Computed values

## BF₃ on the (0001) face of β-Si₃N₄ with surface densities of 6.0 nm⁻² F and 6.0 nm⁻² NH, coverage 0.67 per nm², intact
HSE06-D3//r²SCAN+rVV10 results
remark: not checked against measurements
Ead (negative values indicate attraction to the surface): -0.28 eV

## clean (0001) facet of Ru, reaction HfCp(NMe2)3 → C11H22HfN3* + H* (by C-H scission; HfCp(NMe2)3 = (cyclopentadienyl)tris(dimethylamido)hafnium) at a full inhibitor layer of isopropanol (bound by iPrOH → C3H7O* + ½ H2; 3.8 per nm²), 1.57 nm² cell, gas at 10 Pa
transition-state theory on r²SCAN+rVV10 results
remark: not checked against measurements; assumes that the H is carried off; the inhibitors move aside, over an unknown barrier; with estimated vibrations
base-10 logarithm of the per-site net rate in s⁻¹ at 150 °C, assuming no competing reactions: -9.3
base-10 logarithm of the per-site net rate in s⁻¹ at 250 °C, assuming no competing reactions: -8.9
base-10 logarithm of the per-site net rate in s⁻¹ at 350 °C, assuming no competing reactions: -8.5

## reaction 1/2 [RhCl(PF3)2]2(g) + 1/4 Si2H6(g) → Rh(s) + 2 PF3(g) + 1/2 SiCl2(g) + 3/4 H2(g)
optB88-vdW//rev-vdW-DF2 results
remark: this method missed its lab check, putting depositions too far uphill
electronic contribution to the reaction energy: 0.97 eV
free energy change of the reaction at 200 °C, 1 bar of each gas: -1.04 eV
free energy change of the reaction at 300 °C, 1 bar of each gas: -1.41 eV
free energy change of the reaction at 400 °C, 1 bar of each gas: -1.78 eV

## the gas-phase dissociative ionization e⁻ + TeH(SiMe3) → Te(SiMe3) + H⁺ + 2 e⁻
PBE0-D3(BJ)//ωB97X-D3(BJ) results
remark: not checked against measurements
reaction threshold energy from thermochemistry at 0 K: 16.32 eV

## sublimation Cu2(C15H28N3)2(s) → Cu2(C15H28N3)2(g) (C15H28N3 has SMILES CN(C)C(=NC1CCCCC1)[N-]C1CCCCC1), molecular crystal, space group P-1, 2 formula units per primitive cell
PBE0-D4//rev-vdW-DF2 results
remark: the same calculation in rev-vdW-DF2 missed its lab check on differences between like compounds
electronic sublimation energy (no vibrational corrections): 162.1 kJ mol⁻¹
ΔH_sub(298 K) estimated as ΔE_static − 2RT: 157.2 kJ mol⁻¹
D4 dispersion contribution to the static sublimation energy: 200.0 kJ mol⁻¹

## clean (111) facet of Cu, full inhibitor layer of bis(dimethylamino)dimethylsilane (bound by SiMe2(NMe2)2 → SiC6H17N2* + ½ H2), 1.48 nm² cell, 2.0 molecules per nm²
optB88-vdW//r²SCAN+rVV10 results
remark: r2SCAN+rVV10 missed its lab check on layers' densities and losses; the full layer is unfavourable at 200 °C and 100 Pa; this layer may not form
average ΔE of reaction per molecule: 0.00 eV
ΔE_rxn for re-adsorbing the most weakly bound molecule: -0.18 eV

## monoclinic HfO₂, Ir interstitial defect (Irᵢ), net spin 0 μB at charge +3 and 1 μB at charge +2
HISS results
remark: an unsure charge correction; this method missed its lab check
charge-state transition level (3+/2+) referenced to the VBM: 2.44 eV
charge-state transition level (3+/2+) under the CBM: 4.13 eV

## WSi₂ in No. 139, Ag on the W site (AgW)
r2SCAN results
Bader charge on Ag: -0.22 e
Ag site moment, m(Ag): 0.0 Bohr magnetons
V_rel: 6.1 Å3
minimum Ag-Si distance: 2.67 Å
minimum Ag-W distance: 3.22 Å

## a-In-Ga-O (cation ratio In:Ga = 1:1), O atom (bonded to 2 In and 1 Ga; 2.58 Å from the defect) at interstitial H (charge +1; as a hydroxyl; nearest metals Ga at 2.4 Å, Ga at 2.5 Å, In at 2.5 Å, In at 2.6 Å and Ga at 3.1 Å)
LAK on r²SCAN geometries results
remark: such values missed their lab check; a learned potential made the glass
¹⁷O NMR quadrupolar coupling parameter C_Q: 4.62 MHz

## an isolated pair of neutral N and Ta atoms, lowest electronic state found, head-on collision, by centre-of-mass energy
scalar-relativistic Hartree-Fock results
remark: not checked against measurements
apsis of the collision at 300 eV: 0.660 Å
apsis of the collision at 1000 eV: 0.4577 Å
apsis of the collision at 3000 eV: 0.3081 Å

## amorphous SiO₂ surface at a coverage of 4.1 Si-CH₃ groups per nm², surface O atom (bonded to 2 Si; 1.6 Å below the surface's top heavy atom; one of 14 alike)
r²SCAN+rVV10 results
remark: one small patch, and a learned potential made the glass
shortest O–Si bond length: 1.63 Å
length of the longest oxygen–silicon bond: 1.64 Å

## pristine (-111) facet of m-ZrO₂, C atom (bonded to O and 2 C, and to O of the surface) of intact adsorbed hexafluoroacetylacetone (enol), coverage 0.75 per nm²
r²SCAN ΔSCF on r²SCAN+rVV10 geometries results
remark: not checked against measurements; at best metastable, as a reacted form is lower
C 1s binding energy shift relative to C bonded to O and 2 C in gas-phase Hhfac (heavy-atom neighbors at 1.31, 1.36 and 1.52 Å): -0.56 eV
initial-state part of the C 1s shift (relative to C bonded to O and 2 C in gaseous Hhfac, 1.31, 1.36 and 1.52 Å from its heavy neighbours): 0.49 eV
final-state (screening) part of the C 1s shift (relative to C bonded to O and 2 C in gaseous Hhfac, 1.31, 1.36 and 1.52 Å from its heavy neighbours): -1.05 eV

## decomposition of adsorbed Al(CH₃)₂Cl₂ to adsorbed Al(CH₃)Cl₂ and adsorbed CH₃ on Al/Co-terminated CoAl(110)
harmonic transition-state theory on RPBE//rev-vdW-DF2 results
remark: the barrier may be too low, as DFT didn't follow the whole path; no saddle, as the path falls straight to the products
log10 of the reverse rate coefficient in s⁻¹ per surface site at 300 °C, for unit coverages of the reacting species: 7.3

## an isolated pair of neutral Ga and Tl atoms, lowest electronic state found, relative to the separate atoms
scalar-relativistic MP2 results
remark: not checked against measurements
V(r = 0.8 Å): 539.7 eV
V(r = 0.9 Å): 336.1 eV
V(r = 1 Å): 212.0 eV

## gas-phase dissociative ionization e⁻ + C6H6 → Ph + H⁺ + 2 e⁻, parent molecule: benzene
r²SCAN-D4//ωB97X-D3(BJ) results
reaction threshold energy from thermochemistry at 0 K: 18.17 eV

## low-density non-crystalline InGaZnO₄ (mass density 4.75 g/cm³), In atom (neighbours O at 2.09, 2.11, 2.12, 2.12 and 2.24 Å; nearest metal Zn at 2.98 Å), defect-free, quenched sample 2
LAK ΔSCF on r²SCAN geometries results
remark: not checked against measurements; a learned potential made the glass
EB(In 3d) − ⟨EB(In 3d, defect-free film)⟩: 0.03 eV

## amorphous mixed oxide of indium, gallium and zinc in the atomic proportions 1:3:2, O atom (bonded to 2 Ga at 1.83 to 1.84 Å), defect-free, quenched sample 3
HSE06 on r²SCAN geometries results
remark: such values missed their lab check; a learned potential made the glass
¹⁷O NMR quadrupolar coupling parameter C_Q: 4.55 MHz

## InN, Fe interstitial defect (Feᵢ)
DD-RSH-CAM results
remark: an unsure finite-size correction; a lower state may be missing; less sure for a partly filled d or f shell; a charge may not be stable; this method missed its lab check
charge-state transition level (3+/2+) referenced to the VBM: 0.25 eV
charge-state transition level (3+/2+) under the CBM: 0.43 eV

## reaction Ti(cyclo[CCHCHCHCH])* → Ti* + cyclo[CCHCHCHCH]* on Al-terminated γ-TiAl(110)
rev-vdW-DF2 results
remark: this method puts whole depositions too far uphill
reaction energy with each species adsorbed separately: 1.76 eV

## amorphous mixed oxide of indium, gallium and zinc in the atomic proportions 2:3:1, O atom (bonded to 3 Ga; 3.09 Å from the defect) at an O vacancy (charge +2; the missing O was bonded to 1 In and 2 Ga; nearest metals In at 2.1 Å, Ga at 2.3 Å, Ga at 2.5 Å, Ga at 2.6 Å and Ga at 3.5 Å)
LAK on r²SCAN geometries results
remark: such values missed their lab check; a learned potential made the glass
¹⁷O NMR quadrupolar coupling parameter C_Q: 4.82 MHz

## perovskite-phase SrTiO₃ with 1 yttrium and 1 niobium co-substituted for titanium in every 8 formula units, lowest arrangement found, stress-free, space group P1, pseudocubic axes a ≤ b ≤ c
PBEsol on r²SCAN+rVV10 geometries results
remark: not checked against measurements
avg. Sr Born effective charge (BEC, aa component): 2.53 e
mean Born charge of strontium in the b direction: 2.55 e
average dynamical effective charge of strontium in the c direction: 2.56 e
avg. Ti Born effective charge (BEC, aa component): 6.04 e
mean Born charge of titanium in the b direction: 6.21 e
average dynamical effective charge of titanium in the c direction: 6.19 e

## Cu₂O(100) with bridging OH at an areal density of 5.6/nm², standing in for copper's native oxide, reaction [C6H6N]* + MoCl5 → Cl* + [C6H6N]MoCl4 at a full inhibitor layer of aniline (bound by aniline + OH* → C6H6N* + H2O; 4.2 per nm²), less one molecule per cell,, 1.43 nm² cell, gas at 10 Pa
transition-state theory on r²SCAN+rVV10 results
remark: not checked against measurements; a structure isn't fully relaxed; from a constrained structure, not a true saddle; the adsorbed precursor is ionized, so this holds only at about one per cell; with estimated vibrations
base-10 logarithm of the per-site net rate in s⁻¹ at 250 °C, assuming no competing reactions: -3.7
base-10 logarithm of the per-site net rate in s⁻¹ at 400 °C, assuming no competing reactions: -0.2
base-10 logarithm of the per-site net rate in s⁻¹ at 550 °C, assuming no competing reactions: 1.1

## gas-phase dissociation HfBr(NMe2) → HfBr + NMe2
PBE0-D3(BJ)//ωB97X-D3(BJ) results
remark: not checked against measurements; the spin-orbit correction may lower a closed shell slightly too much
dissociation energy at 0 K: 4.09 eV

## HfCp2Me2 adsorbed on bare θ-TaN(0001), ending in Ta, coverage 1.12 per nm², intact
vdW-DF2 results
remark: the same calculation in r2SCAN+rVV10 missed its lab check; partly dissociated, with a bond stretched by over 18%; the surface is metastable, as it has a lower form; at best metastable, as a reacted form is lower in r2SCAN+rVV10
Ead (negative values indicate attraction to the surface): -1.06 eV

## strontium–thallium neutral-atom pair in isolation, lowest electronic state found, relative to the separate atoms
scalar-relativistic LDA results
remark: not checked against measurements; lacks spin-orbit coupling, which matters here
V(r = 1.8 Å): 12.82 eV
V(r = 2 Å): 6.124 eV
V(r = 2.2 Å): 2.686 eV
V(r = 2.4 Å): 0.928 eV
V(r = 2.6 Å): 0.085 eV
V(r = 2.8 Å): -0.442 eV

## amorphous Al₂O₃ surface with OH at an areal density of 7.2 nm⁻², F atom (bonded to B; accepting an H bond from O; one of 3 alike) of intact adsorbed BF3, coverage 0.90 per nm²
PBEsol ΔSCF on r²SCAN+rVV10 geometries results
remark: not checked against measurements; one small patch, and a learned potential made the glass; the surface is metastable, as it has a lower form; a bond of the surface opens
F 1s binding energy shift relative to F bonded to B in gas-phase BF₃: -3.51 eV

## hydrogen interstitial defect in amorphous In-Ga-Zn oxide of metal composition In:Ga:Zn = 4:1:1, 28 sampled sites that can trap electrons, Fermi level at the conduction band minimum
r2SCAN results
remark: a learned potential made the glass
fraction of sites for which q = +1 is the stable charge state: 100 %

## gas-phase dissociation nacnac⁻ → CH3NCCHC(CH3)NCH3⁻ + CH3, parent molecule: the neutral radical of the N,N'-dimethyl-2,4-pentanediiminato ligand
ωB97M-V//ωB97X-D3(BJ) results
remark: not checked against measurements
energy of dissociation at 0 K: 3.36 eV

## O vacancy near the amorphous HfO₂/amorphous In₃GaZn₂O₈ interface, 3.9 Å into the amorphous In3GaZn2O8 from interface 2, at a site bonded to 4 In
HSE06 results
remark: one site in one model; a metastable level; this method missed its lab check; includes rebonding
optical (vertical) transition level ε_opt(+1→0) with respect to the valence band maximum of amorphous In₃GaZn₂O₈: 2.38 eV
relaxation energy after the vertical transition from charge +1 to 0: 1.14 eV
optical (vertical) transition level ε_opt(0→+1) with respect to the valence band maximum of amorphous In₃GaZn₂O₈: 0.18 eV
relaxation energy after the vertical transition from charge 0 to +1: 1.06 eV
offset ΔQ of the potential energy minima in the configuration coordinate diagram, +1/0: 10.1 amu^½ Å

## a-In-Ga-O (cation ratio In:Ga = 1:5), Ga atom (neighbours O at 1.85, 1.88, 1.92 and 2.00 Å; nearest metal Ga at 3.18 Å; 1.77 Å from the defect) at an O vacancy (charge +1; the missing O was bonded to 1 In and 2 Ga; nearest metals Ga at 1.8 Å, In at 2.0 Å, Ga at 2.5 Å, Ga at 3.4 Å and Ga at 3.5 Å)
r2SCAN results
remark: a learned potential made the glass
s-orbital spin population in the atom's PAW sphere: 0.026 electrons
p contribution to the atom's net spin in its projector augmented-wave (PAW) sphere: 0.018 electrons
d-projected spin population within the atomic PAW sphere: 0.004 electrons

## surface reaction CH₂CHN_ads → CHCHN_ads + H_ads on NiAl(110), Al/Ni termination
harmonic transition-state theory on RPBE//rev-vdW-DF2 results
decadic logarithm of the forward rate coefficient in s⁻¹ at 200 °C: 5.3
decadic logarithm of the forward rate coefficient in s⁻¹ at 300 °C: 6.7
decadic logarithm of the forward rate coefficient in s⁻¹ at 400 °C: 7.6
log10 of the reverse rate coefficient in s⁻¹ per surface site at 300 °C, for unit coverages of the reacting species: 8.3

## gaseous Mo(O)HCl⁺, rearranged, cation of: chlorohydridooxomolybdenum
ωB97M-V//ωB97X-D3(BJ) results
2S+1 (ground state): 4